Relaxed structures from a DFT study of Ca on Hf's site next to interstitial Cu in HfO2 (P21/c)

They can include metastable forms and reference structures, such as a clean host or a free molecule. Learned potentials proposed many of the starting structures, and made any amorphous part.

A periodic cell (CaCuHf47O96, charge +1), relaxed in HSE06:
145
Lattice="-4.2463 10.3485 -5.2284 4.2463 10.3485 5.2284 11.134 -5.1742 -5.2284" pbc="T T T"
Hf 7.791 7.521 -8.916
O 6.198 6.427 -7.946
O 6.707 3.916 -7.741
O 6.697 9.075 -7.731
O 3.41 6.873 -7.061
O 8.549 6.82 -7.04
O 8.554 1.801 -6.854
Hf -0.013 7.973 -6.764
Hf 5.096 8.003 -6.751
Hf 5.107 2.791 -6.734
Hf 7.259 0.136 -6.312
Hf 2.215 5.377 -6.342
Hf 7.253 5.407 -6.311
Hf 2.187 10.557 -6.288
Hf 7.353 10.558 -6.314
O 9.046 -0.877 -6.025
O 9.017 4.144 -5.983
O 3.887 4.262 -6.023
O 3.912 9.447 -5.998
O -1.2 9.48 -6.027
O 9.062 9.468 -6.024
O 5.694 1.24 -5.403
O 10.918 1.356 -5.373
O 0.654 6.498 -5.362
O 10.893 -3.845 -5.333
O 5.766 6.535 -5.344
O 10.89 6.497 -5.328
O 0.627 11.697 -5.268
O 5.783 11.676 -5.346
O 10.902 11.694 -5.335
Cu 8.551 2.571 -5.199
O 6.195 3.906 -5.186
O 1.107 9.005 -5.132
O 6.255 9.032 -5.121
O 8.164 0.966 -4.497
O 2.968 6.04 -4.451
O 8.101 6.02 -4.437
O -2.172 11.21 -4.425
O 2.919 11.178 -4.358
O 8.104 11.234 -4.439
Hf -0.435 10.169 -4.168
Hf 9.855 -0.257 -4.149
Hf 4.659 4.944 -4.131
Hf 9.876 5.041 -4.123
Hf 4.672 10.143 -4.136
Hf 9.804 10.135 -4.145
Hf 9.786 15.31 -4.144
Hf 1.843 7.548 -3.764
Hf 12.039 2.385 -3.703
Hf 6.898 7.553 -3.708
Hf 12.049 7.563 -3.688
Hf 1.777 12.732 -3.685
Hf 6.907 12.723 -3.703
Hf 12.019 12.777 -3.716
O 8.726 3.361 -3.589
Ca 6.616 2.389 -3.523
O 8.599 -1.656 -3.411
O 3.473 3.435 -3.417
O -1.597 8.643 -3.38
O 3.528 8.614 -3.426
O 8.618 8.638 -3.416
O -1.642 13.801 -3.395
O 3.504 13.81 -3.434
O 8.632 13.802 -3.407
O 0.235 6.459 -2.77
O 10.466 1.239 -2.744
O 10.463 6.446 -2.718
O 5.325 6.472 -2.745
O 0.2 11.611 -2.692
O 5.325 11.618 -2.733
O 10.548 11.599 -2.728
O 5.324 16.764 -2.747
O 5.115 1.125 -2.56
O 0.784 9.145 -2.561
O 5.83 -1.296 -2.509
O 0.665 3.947 -2.507
O 10.922 3.939 -2.528
O 5.814 9.105 -2.505
O 10.913 9.076 -2.499
O 0.67 14.278 -2.471
O 5.815 14.266 -2.522
O 5.634 4.018 -2.404
O 12.767 1.72 -1.823
O 2.436 1.759 -1.78
O 2.504 6.904 -1.821
O 7.635 6.878 -1.832
O 12.771 6.89 -1.811
O 7.645 12.041 -1.828
O 2.518 12.117 -1.787
O 2.505 17.238 -1.796
O 7.661 1.663 -1.677
Hf -0.622 7.986 -1.665
Hf 9.335 2.733 -1.53
Hf -0.89 2.799 -1.53
Hf 4.186 2.786 -1.481
Hf 4.249 7.975 -1.529
Hf 9.321 7.968 -1.521
Hf -0.893 13.145 -1.524
Hf 4.254 13.163 -1.535
Hf 1.326 0.217 -1.092
Hf 1.368 5.38 -1.083
Hf 6.434 5.396 -1.083
Hf 11.584 5.384 -1.081
Hf 1.387 10.606 -1.086
Hf 6.459 10.561 -1.086
Hf 1.33 15.744 -1.069
O 8.186 4.307 -0.886
O 3.029 4.301 -0.761
O 13.306 4.299 -0.798
O 8.148 9.439 -0.783
O 3.072 9.495 -0.817
O 3.051 14.668 -0.794
O 4.871 6.504 -0.107
O 10.014 6.51 -0.118
O 4.879 11.682 -0.122
O 0.246 3.836 0.115
O 10.487 3.832 0.094
O 0.266 9.041 0.052
O 5.363 9.008 0.116
O 10.506 9.023 0.112
O 0.24 14.191 0.127
O 5.361 14.189 0.102
O 0.243 19.362 0.116
O 5.352 3.848 0.161
O 2.067 6.048 0.812
O 7.202 6.043 0.798
O 12.33 6.051 0.798
O 2.076 11.228 0.804
O 7.17 11.206 0.815
O 2.072 16.416 0.872
Hf 3.795 4.96 1.115
Hf 8.919 4.956 1.055
Hf 3.807 10.137 1.084
Hf 8.898 10.14 1.113
Hf 3.8 15.309 1.068
Hf 6.02 7.541 1.532
Hf 11.134 7.546 1.533
Hf 6.009 12.722 1.523
O 2.608 8.644 1.807
O 7.731 8.62 1.821
O 2.613 13.819 1.816
O 4.444 6.435 2.511
O 4.422 11.607 2.495
O 4.92 9.096 2.727
Hf 3.351 7.976 3.694

A periodic cell (CaCuHf47O96, net moment 1 μB), relaxed in HSE06:
145
Lattice="-4.2463 10.3485 -5.2284 4.2463 10.3485 5.2284 11.134 -5.1742 -5.2284" pbc="T T T"
Hf 7.782 7.537 -8.919
O 6.205 6.422 -7.948
O 6.706 3.912 -7.742
O 6.689 9.081 -7.727
O 3.405 6.869 -7.053
O 8.534 6.863 -7.039
O 8.55 1.775 -6.949
Hf -0.011 7.978 -6.764
Hf 5.111 2.79 -6.735
Hf 5.102 7.991 -6.75
Hf 7.282 0.162 -6.307
Hf 2.214 5.377 -6.336
Hf 7.289 5.4 -6.313
Hf 2.189 10.558 -6.288
Hf 7.342 10.564 -6.317
O 9.053 -0.889 -6.044
O 9.055 4.231 -6.025
O 3.887 4.262 -6.021
O 3.916 9.447 -6.005
O -1.193 9.494 -6.037
O 9.06 9.476 -6.024
O 5.681 1.244 -5.405
O 10.908 1.356 -5.373
O 0.652 6.499 -5.359
O 10.89 -3.843 -5.334
O 5.767 6.529 -5.343
O 10.898 6.512 -5.328
O 0.627 11.7 -5.269
O 5.782 11.675 -5.344
O 10.902 11.691 -5.337
Cu 8.517 2.587 -5.187
O 6.203 3.903 -5.188
O 1.106 9.005 -5.13
O 6.255 9.028 -5.118
O 8.124 0.879 -4.478
O 2.964 6.038 -4.443
O 8.098 6.038 -4.435
O -2.177 11.215 -4.42
O 2.913 11.169 -4.351
O 8.099 11.235 -4.438
Hf 9.812 -0.245 -4.153
Hf -0.44 10.168 -4.164
Hf 4.667 4.946 -4.136
Hf 9.859 5.016 -4.122
Hf 4.672 10.144 -4.141
Hf 9.802 10.137 -4.142
Hf 9.795 15.304 -4.14
Hf 1.829 7.546 -3.752
Hf 12.03 2.385 -3.702
Hf 6.899 7.551 -3.709
Hf 12.039 7.56 -3.69
Hf 1.772 12.729 -3.684
Hf 6.903 12.722 -3.706
Hf 12.03 12.751 -3.703
Ca 6.641 2.382 -3.518
O 8.722 3.42 -3.492
O 8.614 -1.703 -3.416
O 3.476 3.433 -3.42
O -1.595 8.636 -3.419
O 3.521 8.613 -3.427
O 8.616 8.644 -3.411
O -1.641 13.808 -3.401
O 3.499 13.805 -3.43
O 8.626 13.805 -3.407
O 0.228 6.455 -2.765
O 10.462 1.246 -2.744
O 10.457 6.442 -2.717
O 5.325 6.475 -2.745
O 0.194 11.611 -2.694
O 5.32 11.618 -2.734
O 10.515 11.599 -2.732
O 5.322 16.767 -2.741
O 5.118 1.128 -2.561
O 0.763 9.138 -2.553
O 5.834 -1.294 -2.509
O 0.667 3.943 -2.508
O 10.967 3.94 -2.518
O 5.808 9.109 -2.504
O 10.919 9.078 -2.499
O 0.67 14.277 -2.475
O 5.81 14.267 -2.518
O 5.638 4.021 -2.405
O 12.772 1.715 -1.823
O 2.435 1.762 -1.778
O 2.505 6.902 -1.82
O 7.634 6.882 -1.826
O 12.772 6.885 -1.814
O 7.637 12.047 -1.826
O 2.512 12.111 -1.784
O 2.506 17.245 -1.796
O 7.654 1.673 -1.65
Hf -0.683 7.991 -1.655
Hf -0.888 2.798 -1.532
Hf 4.188 2.79 -1.484
Hf 9.323 2.766 -1.542
Hf 4.243 7.978 -1.532
Hf 9.333 7.972 -1.52
Hf -0.897 13.151 -1.52
Hf 4.249 13.158 -1.534
Hf 1.324 0.215 -1.087
Hf 1.351 5.384 -1.081
Hf 6.434 5.401 -1.081
Hf 11.588 5.383 -1.082
Hf 1.369 10.599 -1.083
Hf 6.46 10.562 -1.085
Hf 1.332 15.744 -1.074
O 3.027 4.306 -0.768
O 8.174 4.316 -0.848
O 13.312 4.297 -0.797
O 8.145 9.44 -0.784
O 3.067 9.495 -0.818
O 3.055 14.668 -0.803
O 4.871 6.508 -0.109
O 10.013 6.504 -0.116
O 4.879 11.681 -0.122
O 0.242 3.841 0.112
O 10.484 3.836 0.097
O 0.266 9.036 0.063
O 5.361 9.009 0.116
O 10.499 9.011 0.108
O 0.24 14.198 0.126
O 5.359 14.187 0.104
O 0.247 19.362 0.117
O 5.349 3.849 0.16
O 7.196 6.046 0.808
O 12.33 6.041 0.802
O 2.066 6.052 0.808
O 2.074 11.223 0.806
O 7.17 11.203 0.816
O 2.074 16.402 0.842
Hf 3.79 4.963 1.109
Hf 8.916 4.957 1.063
Hf 3.801 10.135 1.084
Hf 8.909 10.142 1.108
Hf 3.798 15.307 1.07
Hf 6.02 7.548 1.533
Hf 11.137 7.541 1.53
Hf 6.011 12.719 1.524
O 2.616 8.636 1.805
O 7.735 8.622 1.819
O 2.617 13.809 1.805
O 4.447 6.434 2.509
O 4.426 11.601 2.494
O 4.923 9.095 2.729
Hf 3.353 7.975 3.697

A periodic cell (CaCuHf47O96, charge -1), relaxed in HSE06:
145
Lattice="-4.2463 10.3485 -5.2284 4.2463 10.3485 5.2284 11.134 -5.1742 -5.2284" pbc="T T T"
Hf 7.792 7.521 -8.914
O 6.214 6.4 -7.943
O 6.704 3.898 -7.755
O 6.685 9.056 -7.712
O 8.551 1.715 -7.036
O 3.39 6.859 -7.038
O 8.535 6.88 -7.049
Hf -0.006 7.988 -6.765
Hf 5.115 2.798 -6.741
Hf 5.102 7.956 -6.732
Hf 7.336 0.208 -6.301
Hf 2.2 5.376 -6.317
Hf 7.321 5.367 -6.306
Hf 2.209 10.581 -6.319
Hf 7.337 10.561 -6.31
O 9.078 -0.918 -6.044
O 3.855 4.253 -6.017
O 9.076 4.298 -6.041
O -1.187 9.496 -6.043
O 3.929 9.45 -6.022
O 9.055 9.473 -6.021
O 5.691 1.251 -5.428
O 10.892 -3.854 -5.335
O 10.865 1.367 -5.349
O 0.633 6.507 -5.347
O 5.764 6.53 -5.331
O 10.914 6.535 -5.338
O 0.635 11.698 -5.291
O 5.784 11.674 -5.327
O 10.9 11.684 -5.349
O 6.163 3.939 -5.214
O 1.113 9.01 -5.132
O 6.256 9.029 -5.109
Cu 9.239 2.266 -4.526
O 8.108 6.082 -4.456
O 8.07 0.699 -4.409
O 2.945 6.047 -4.431
O -2.167 11.216 -4.428
O 2.922 11.182 -4.373
O 8.099 11.238 -4.439
Hf -0.43 10.161 -4.165
Hf 9.798 -0.343 -4.128
Hf 4.66 4.956 -4.142
Hf 9.844 5.007 -4.148
Hf 4.668 10.14 -4.143
Hf 9.805 10.137 -4.136
Hf 9.801 15.295 -4.139
Hf 12.04 2.394 -3.686
Hf 1.789 7.551 -3.725
Hf 6.904 7.551 -3.706
Hf 12.037 7.56 -3.695
Hf 1.768 12.725 -3.691
Hf 6.899 12.717 -3.697
Hf 12.022 12.72 -3.704
Ca 6.736 2.413 -3.641
O 8.639 -1.808 -3.418
O 3.472 3.442 -3.424
O -1.625 8.646 -3.449
O 3.5 8.623 -3.424
O 8.618 8.654 -3.4
O -1.642 13.815 -3.411
O 3.486 13.808 -3.413
O 8.614 13.811 -3.406
O 8.643 3.609 -3.323
O 10.462 1.219 -2.732
O 0.211 6.447 -2.743
O 10.465 6.439 -2.723
O 5.324 6.482 -2.744
O 0.194 11.613 -2.71
O 5.314 11.614 -2.73
O 10.477 11.605 -2.749
O 5.312 16.773 -2.73
O 5.164 1.162 -2.603
O 5.842 -1.287 -2.513
O 0.673 3.935 -2.504
O 10.992 3.916 -2.497
O 0.711 9.125 -2.544
O 5.803 9.111 -2.503
O 10.936 9.088 -2.493
O 0.669 14.275 -2.487
O 5.795 14.266 -2.506
O 5.659 4.023 -2.432
O 12.782 1.705 -1.822
O 2.454 1.753 -1.788
O 2.507 6.898 -1.816
O 7.646 6.872 -1.826
O 12.782 6.871 -1.821
O 7.632 12.047 -1.826
O 2.508 12.094 -1.794
O 2.509 17.253 -1.802
O 7.673 1.688 -1.672
Hf -0.842 8.018 -1.629
Hf -0.876 2.784 -1.539
Hf 4.215 2.794 -1.515
Hf 9.317 2.812 -1.493
Hf 4.238 7.98 -1.538
Hf 9.351 7.979 -1.517
Hf -0.898 13.157 -1.524
Hf 4.236 13.151 -1.527
Hf 1.332 0.213 -1.089
Hf 1.338 5.393 -1.084
Hf 6.432 5.404 -1.086
Hf 11.593 5.38 -1.086
Hf 1.348 10.581 -1.089
Hf 6.465 10.56 -1.084
Hf 1.337 15.743 -1.087
O 3.027 4.313 -0.791
O 8.146 4.306 -0.772
O 13.31 4.287 -0.798
O 8.146 9.438 -0.786
O 3.064 9.495 -0.82
O 3.054 14.663 -0.808
O 4.873 6.51 -0.117
O 10.008 6.489 -0.115
O 4.883 11.678 -0.119
O 0.259 3.824 0.113
O 5.345 3.849 0.146
O 10.475 3.84 0.116
O 5.36 9.012 0.113
O 10.49 8.986 0.107
O 0.292 9.052 0.077
O 0.242 14.207 0.123
O 5.347 14.186 0.115
O 0.245 19.36 0.105
O 12.323 6.024 0.8
O 2.058 6.054 0.795
O 7.19 6.057 0.815
O 2.081 11.227 0.801
O 7.184 11.209 0.809
O 2.076 16.395 0.805
Hf 3.786 4.964 1.091
Hf 8.905 4.959 1.088
Hf 3.798 10.138 1.077
Hf 8.938 10.153 1.096
Hf 3.794 15.313 1.081
Hf 11.126 7.524 1.526
Hf 6.026 7.558 1.531
Hf 6.019 12.718 1.523
O 2.628 8.633 1.806
O 7.742 8.638 1.819
O 2.62 13.805 1.803
O 4.45 6.434 2.496
O 4.436 11.596 2.491
O 4.929 9.097 2.726
Hf 3.362 7.974 3.699

A periodic cell (CaCuHf47O96, charge +1), relaxed in DD-r2SCAN (22% exact exchange):
145
Lattice="-4.2408 10.328 -5.2028 4.2408 10.328 5.2028 11.0645 -5.164 -5.2028" pbc="T T T"
Hf 7.724 7.508 -8.873
O 6.136 6.412 -7.9
O 6.657 3.909 -7.704
O 6.647 9.057 -7.696
O 8.476 6.818 -6.99
O 3.356 6.878 -7.004
O 8.482 1.805 -6.817
Hf 5.063 2.779 -6.698
Hf -0.033 7.951 -6.728
Hf 5.052 7.982 -6.714
Hf 7.206 0.134 -6.283
Hf 2.183 5.361 -6.308
Hf 7.198 5.391 -6.277
Hf 2.153 10.53 -6.254
Hf 7.294 10.532 -6.282
O 8.995 -0.859 -6.011
O 8.954 4.132 -5.952
O 3.868 4.275 -6.012
O 3.887 9.448 -5.983
O -1.2 9.478 -6.013
O 9.012 9.466 -6.01
O 5.646 1.237 -5.368
O 10.816 -3.836 -5.3
O 10.839 1.354 -5.341
O 0.628 6.485 -5.329
O 5.714 6.518 -5.311
O 10.812 6.482 -5.296
O 5.731 11.652 -5.311
O 10.826 11.67 -5.302
Cu 8.487 2.565 -5.17
O 6.158 3.889 -5.159
O 0.601 11.675 -5.237
O 1.089 8.982 -5.108
O 6.214 9.007 -5.099
O 8.108 0.964 -4.469
O 2.922 6 -4.405
O 8.035 5.991 -4.397
O -2.19 11.166 -4.386
O 8.035 11.189 -4.397
O 2.874 11.13 -4.312
Hf 9.796 -0.253 -4.127
Hf 4.627 4.935 -4.107
Hf 9.811 5.029 -4.096
Hf -0.447 10.15 -4.144
Hf 4.636 10.125 -4.112
Hf 9.744 10.116 -4.122
Hf 9.727 15.281 -4.12
Hf 11.965 2.382 -3.682
Hf 1.821 7.532 -3.744
Hf 6.85 7.539 -3.687
Hf 11.975 7.547 -3.669
Hf 1.754 12.708 -3.666
Hf 6.859 12.699 -3.683
Hf 11.948 12.749 -3.697
O 8.677 3.342 -3.569
Ca 6.568 2.382 -3.503
O 8.555 -1.667 -3.407
O 3.463 3.401 -3.418
O -1.592 8.61 -3.375
O 3.515 8.572 -3.427
O 8.578 8.6 -3.415
O -1.632 13.752 -3.395
O 3.49 13.758 -3.434
O 8.593 13.752 -3.407
O 0.22 6.439 -2.75
O 10.397 1.234 -2.723
O 10.396 6.429 -2.696
O 5.284 6.456 -2.724
O 0.183 11.582 -2.674
O 5.284 11.591 -2.711
O 10.478 11.575 -2.708
O 5.283 16.728 -2.725
O 5.797 -1.292 -2.498
O 5.074 1.117 -2.542
O 0.66 3.937 -2.498
O 10.866 3.93 -2.516
O 0.774 9.124 -2.55
O 5.783 9.087 -2.495
O 10.858 9.059 -2.491
O 0.663 14.249 -2.463
O 5.783 14.239 -2.511
O 5.602 4.012 -2.392
O 12.683 1.735 -1.794
O 2.468 6.913 -1.789
O 7.576 6.883 -1.802
O 12.688 6.893 -1.783
O 7.587 12.036 -1.797
O 2.482 12.113 -1.756
O 2.471 17.222 -1.767
O 2.403 1.774 -1.75
Hf -0.626 7.966 -1.654
O 7.598 1.681 -1.644
Hf 9.282 2.727 -1.517
Hf -0.89 2.788 -1.521
Hf 4.16 2.777 -1.47
Hf 9.273 7.948 -1.511
Hf 4.222 7.954 -1.519
Hf -0.893 13.114 -1.514
Hf 4.228 13.131 -1.524
Hf 1.313 0.211 -1.086
Hf 1.353 5.365 -1.077
Hf 6.396 5.381 -1.074
Hf 11.521 5.369 -1.074
Hf 6.42 10.535 -1.078
Hf 1.374 10.58 -1.081
Hf 1.318 15.707 -1.063
O 8.155 4.317 -0.892
O 3.025 4.313 -0.776
O 13.25 4.309 -0.81
O 8.118 9.439 -0.795
O 3.068 9.496 -0.831
O 3.047 14.657 -0.806
O 4.839 6.491 -0.099
O 9.957 6.497 -0.11
O 4.847 11.66 -0.114
O 0.249 3.826 0.111
O 10.44 3.821 0.092
O 0.266 9.02 0.051
O 5.341 8.986 0.112
O 10.46 9.001 0.11
O 0.244 14.158 0.124
O 5.341 14.157 0.099
O 0.246 19.32 0.112
O 5.329 3.837 0.158
O 2.039 6.013 0.829
O 7.152 6.009 0.816
O 12.257 6.019 0.815
O 2.051 11.182 0.82
O 7.119 11.159 0.832
O 2.051 16.363 0.884
Hf 8.878 4.948 1.055
Hf 3.777 4.952 1.111
Hf 3.791 10.118 1.081
Hf 8.856 10.12 1.111
Hf 3.785 15.279 1.065
Hf 5.99 7.528 1.526
Hf 11.081 7.532 1.528
Hf 5.982 12.697 1.518
O 2.613 8.604 1.781
O 7.711 8.579 1.796
O 2.618 13.769 1.791
O 4.421 6.417 2.506
O 4.4 11.579 2.49
O 4.908 9.077 2.711
Hf 3.345 7.955 3.679

A periodic cell (CaCuHf47O96, net moment 1 μB), relaxed in DD-r2SCAN (22% exact exchange):
145
Lattice="-4.2408 10.328 -5.2028 4.2408 10.328 5.2028 11.0645 -5.164 -5.2028" pbc="T T T"
Hf 7.716 7.524 -8.876
O 6.144 6.407 -7.903
O 6.657 3.905 -7.707
O 6.64 9.063 -7.692
O 3.353 6.875 -6.997
O 8.46 6.863 -6.988
O 8.478 1.78 -6.909
Hf 5.068 2.779 -6.7
Hf -0.03 7.956 -6.729
Hf 5.059 7.97 -6.714
Hf 7.229 0.159 -6.277
Hf 2.184 5.361 -6.302
Hf 7.235 5.385 -6.28
Hf 2.156 10.531 -6.254
Hf 7.285 10.538 -6.285
O 9.004 -0.87 -6.03
O 8.994 4.223 -5.998
O 3.868 4.274 -6.009
O 3.892 9.449 -5.992
O -1.192 9.492 -6.023
O 9.011 9.474 -6.011
O 5.634 1.242 -5.37
O 10.815 -3.835 -5.301
O 10.83 1.354 -5.341
O 0.627 6.486 -5.326
O 5.716 6.513 -5.31
O 10.822 6.498 -5.297
O 5.73 11.65 -5.31
O 10.826 11.667 -5.305
Cu 8.449 2.583 -5.16
O 6.168 3.887 -5.161
O 0.602 11.678 -5.238
O 1.09 8.982 -5.106
O 6.214 9.005 -5.097
O 8.068 0.875 -4.449
O 2.92 5.999 -4.398
O 8.033 6.009 -4.396
O -2.194 11.171 -4.38
O 8.032 11.191 -4.396
O 2.869 11.122 -4.306
Hf 9.753 -0.24 -4.132
Hf 4.636 4.936 -4.112
Hf 9.796 5.005 -4.096
Hf -0.45 10.149 -4.141
Hf 4.637 10.125 -4.117
Hf 9.743 10.118 -4.12
Hf 9.737 15.274 -4.116
Hf 11.958 2.382 -3.682
Hf 1.808 7.531 -3.732
Hf 6.852 7.538 -3.688
Hf 11.967 7.545 -3.672
Hf 1.751 12.705 -3.665
Hf 6.856 12.698 -3.687
Hf 11.959 12.724 -3.685
Ca 6.595 2.374 -3.498
O 8.674 3.401 -3.475
O 8.573 -1.716 -3.414
O 3.466 3.401 -3.42
O -1.587 8.601 -3.416
O 3.509 8.572 -3.428
O 8.577 8.605 -3.41
O -1.63 13.758 -3.402
O 3.487 13.753 -3.43
O 8.587 13.755 -3.407
O 10.394 1.241 -2.723
O 0.214 6.435 -2.746
O 10.392 6.426 -2.696
O 5.284 6.458 -2.724
O 0.178 11.583 -2.675
O 5.28 11.591 -2.713
O 10.447 11.574 -2.712
O 5.282 16.731 -2.72
O 5.803 -1.291 -2.498
O 5.078 1.119 -2.543
O 0.662 3.933 -2.5
O 10.91 3.932 -2.507
O 0.755 9.117 -2.542
O 5.778 9.091 -2.495
O 10.865 9.06 -2.491
O 0.664 14.247 -2.467
O 5.779 14.239 -2.508
O 5.607 4.014 -2.394
O 12.689 1.73 -1.794
O 2.471 6.909 -1.789
O 7.578 6.886 -1.796
O 12.691 6.889 -1.787
O 7.58 12.042 -1.796
O 2.477 12.107 -1.754
O 2.473 17.23 -1.767
O 2.404 1.777 -1.748
O 7.592 1.692 -1.616
Hf -0.685 7.97 -1.644
Hf -0.887 2.787 -1.523
Hf 4.163 2.781 -1.473
Hf 9.272 2.759 -1.529
Hf 4.218 7.957 -1.522
Hf 9.285 7.951 -1.51
Hf -0.896 13.119 -1.511
Hf 4.224 13.126 -1.523
Hf 1.313 0.21 -1.081
Hf 1.338 5.369 -1.075
Hf 6.397 5.386 -1.072
Hf 11.527 5.368 -1.075
Hf 6.422 10.536 -1.078
Hf 1.357 10.573 -1.078
Hf 1.32 15.707 -1.069
O 8.145 4.327 -0.854
O 3.023 4.317 -0.782
O 13.257 4.307 -0.808
O 8.116 9.439 -0.796
O 3.064 9.496 -0.832
O 3.053 14.657 -0.817
O 4.84 6.495 -0.101
O 9.957 6.492 -0.108
O 4.848 11.658 -0.113
O 0.246 3.83 0.108
O 10.439 3.824 0.095
O 0.268 9.014 0.061
O 5.34 8.987 0.111
O 10.453 8.989 0.106
O 0.245 14.165 0.122
O 5.34 14.154 0.101
O 0.251 19.32 0.112
O 5.327 3.838 0.156
O 2.041 6.017 0.824
O 7.147 6.012 0.826
O 12.258 6.008 0.818
O 2.051 11.177 0.821
O 7.121 11.157 0.833
O 2.054 16.348 0.854
Hf 8.876 4.949 1.063
Hf 3.774 4.955 1.105
Hf 3.786 10.116 1.08
Hf 8.869 10.122 1.105
Hf 3.784 15.277 1.066
Hf 5.992 7.534 1.527
Hf 11.086 7.528 1.525
Hf 5.985 12.695 1.519
O 2.622 8.596 1.78
O 7.716 8.582 1.794
O 2.623 13.758 1.778
O 4.425 6.416 2.503
O 4.406 11.573 2.489
O 4.912 9.077 2.712
Hf 3.348 7.954 3.682

A periodic cell (CaCuHf47O96, charge -1), relaxed in DD-r2SCAN (22% exact exchange):
145
Lattice="-4.2408 10.328 -5.2028 4.2408 10.328 5.2028 11.0645 -5.164 -5.2028" pbc="T T T"
Hf 7.727 7.509 -8.871
O 6.155 6.386 -7.898
O 6.656 3.893 -7.72
O 6.638 9.043 -7.679
O 8.478 1.733 -6.977
O 3.339 6.868 -6.984
O 8.458 6.888 -6.996
Hf 5.074 2.789 -6.706
Hf 5.061 7.937 -6.698
Hf -0.024 7.968 -6.73
Hf 7.28 0.203 -6.268
Hf 2.17 5.363 -6.286
Hf 7.269 5.354 -6.275
Hf 7.28 10.538 -6.28
Hf 2.177 10.555 -6.287
O 9.032 -0.891 -6.031
O 3.835 4.267 -6.007
O 9.029 4.31 -6.029
O -1.185 9.497 -6.031
O 3.907 9.453 -6.012
O 9.009 9.475 -6.01
O 5.642 1.25 -5.393
O 10.818 -3.845 -5.304
O 10.792 1.361 -5.319
O 0.609 6.496 -5.315
O 5.714 6.517 -5.299
O 10.84 6.523 -5.307
O 0.611 11.676 -5.261
O 5.733 11.652 -5.297
O 10.826 11.663 -5.316
O 6.126 3.927 -5.188
O 1.099 8.99 -5.111
O 6.217 9.008 -5.089
Cu 9.158 2.25 -4.535
O 8.005 0.679 -4.367
O 2.902 6.011 -4.389
O 8.044 6.053 -4.418
O -2.184 11.172 -4.387
O 8.033 11.195 -4.399
O 2.879 11.136 -4.329
Hf 9.742 -0.338 -4.106
Hf 4.63 4.949 -4.12
Hf 9.782 4.997 -4.125
Hf -0.439 10.143 -4.143
Hf 4.634 10.123 -4.121
Hf 9.747 10.121 -4.114
Hf 9.743 15.268 -4.117
Hf 11.969 2.39 -3.67
Hf 1.77 7.537 -3.708
Hf 6.858 7.54 -3.687
Hf 11.966 7.547 -3.677
Hf 1.748 12.702 -3.673
Hf 6.854 12.695 -3.679
Hf 11.953 12.698 -3.684
Ca 6.688 2.407 -3.621
O 8.604 -1.826 -3.419
O 3.462 3.412 -3.425
O -1.61 8.607 -3.448
O 3.49 8.583 -3.426
O 8.58 8.617 -3.4
O -1.628 13.766 -3.412
O 3.476 13.756 -3.416
O 8.578 13.762 -3.407
O 8.598 3.583 -3.32
O 10.392 1.22 -2.715
O 0.198 6.431 -2.725
O 10.4 6.423 -2.704
O 5.284 6.467 -2.724
O 0.179 11.587 -2.692
O 5.275 11.588 -2.711
O 10.414 11.581 -2.728
O 5.273 16.738 -2.711
O 5.125 1.155 -2.586
O 5.812 -1.283 -2.504
O 0.669 3.928 -2.496
O 10.934 3.912 -2.492
O 0.709 9.109 -2.536
O 5.774 9.094 -2.495
O 10.882 9.073 -2.485
O 0.666 14.248 -2.479
O 5.766 14.24 -2.498
O 5.629 4.017 -2.422
O 12.699 1.722 -1.795
O 2.424 1.769 -1.76
O 2.474 6.907 -1.787
O 7.59 6.878 -1.799
O 12.7 6.879 -1.792
O 7.577 12.043 -1.798
O 2.476 12.092 -1.765
O 2.476 17.239 -1.773
O 7.61 1.709 -1.639
Hf -0.835 8.001 -1.621
Hf -0.875 2.775 -1.529
Hf 4.191 2.785 -1.506
Hf 9.267 2.803 -1.486
Hf 4.214 7.96 -1.529
Hf 9.304 7.959 -1.51
Hf -0.896 13.127 -1.515
Hf 4.213 13.121 -1.518
Hf 1.321 0.209 -1.083
Hf 1.327 5.378 -1.08
Hf 6.397 5.389 -1.079
Hf 11.531 5.366 -1.08
Hf 6.429 10.536 -1.078
Hf 1.338 10.558 -1.084
Hf 1.325 15.708 -1.081
O 3.024 4.324 -0.804
O 8.121 4.32 -0.783
O 13.258 4.299 -0.812
O 8.117 9.437 -0.799
O 3.062 9.498 -0.834
O 3.053 14.655 -0.822
O 4.843 6.499 -0.109
O 9.954 6.478 -0.109
O 4.853 11.657 -0.112
O 0.265 3.813 0.108
O 5.326 3.839 0.141
O 10.433 3.83 0.11
O 0.295 9.027 0.073
O 5.34 8.991 0.108
O 10.446 8.966 0.102
O 0.248 14.176 0.119
O 5.329 14.155 0.11
O 0.251 19.319 0.101
O 2.036 6.02 0.81
O 7.143 6.023 0.833
O 12.251 5.99 0.816
O 2.058 11.182 0.817
O 7.135 11.164 0.824
O 2.054 16.341 0.821
Hf 3.772 4.956 1.087
Hf 8.867 4.952 1.085
Hf 3.785 10.12 1.073
Hf 8.898 10.134 1.093
Hf 3.781 15.284 1.077
Hf 5.999 7.545 1.524
Hf 11.076 7.512 1.519
Hf 5.994 12.695 1.517
O 2.634 8.594 1.779
O 7.723 8.599 1.793
O 2.628 13.755 1.776
O 4.428 6.419 2.491
O 4.416 11.57 2.485
O 4.918 9.08 2.709
Hf 3.358 7.954 3.682
